Calculated properties

Cu3PdSi4O12 in #51 by r2SCAN+U+rVV10 => largest local moment 0.74 Bohr magnetons, J_s 0.00 T, FM stabilisation energy against the most favourable competing order -1 meV per magnetic atom
CuSeO4 in #62 by r2SCAN+U+rVV10 => modulus of rigidity (G) 27 GPa, E 73 GPa
Ta2Si3As in Pmma by DFT-r2SCAN => modulus of rigidity (G) 131 GPa, E 316 GPa
LuIn3Se6 in #146, ISPIN = 1 by r2SCAN+rVV10 => cell volume per atom 25.9 Å3/atom
CoPd2 in #129 by DFT-r2SCAN => crystal density 11.00 g/cm^3, energy above the convex hull of competing phases 24 meV/atom, cohesive energy of the solid 4.31 eV atom⁻¹, density of states at the Fermi level 0.97 per eV per atom
SrB5C2N2H3 in Cmc21 by a calculation of effective masses (r2SCAN on HSE06's structure, without spin-orbit coupling) (remark: or more) => highest hole effective mass in any crystal direction 50 m_0
Ho2Ni2Cu in Immm, (011) surface, no spin by DFT-r2SCAN => surface energy σ 1.42 J/m^2
Li2MgHf2N4(0001) surface in #166 by DFT-r2SCAN => ionization energy 2.24 eV
Hf2W3Ru in #166 by DFT-r2SCAN => total magnetic moment per atom 0.00 μB per atom
Sc2WRe5N12 in #38 by DFT-r2SCAN => bulk elastic modulus 216 GPa
double perovskite La2MgPtO6 by derived from HSE06, and from the study of doping limits (r2SCAN, against HSE06's band edges) => width of the Fermi-level window between the doping limits 1.90 eV
TiV2AlB4(0001) surface in #194 by DFT-PBEsol => surface energy σ 2.61 J/m^2
NiSc6S6 in R-3 by DFT-r2SCAN (remark: the magnetic order is undecided) => total magnetic moment per atom 0.16 μB per atom
Rh5Ge3 in Pbam, (041) surface by RPBE => RPBE ΔE_ads(*C) 1.98 eV
Pt7Sn3(100) surface in #12 by DFT-r2SCAN => surface energy σ 0.96 J/m^2
Sr3Si2O7 in #14 by an estimate of Ce³⁺'s light (r2SCAN+U ΔSCF and a learned potential's force constants) => estimated Ce³⁺ Stokes shift 0.52 eV, predicted full width at half maximum of each of the two Ce³⁺ emission sub-bands at 300 K 289 meV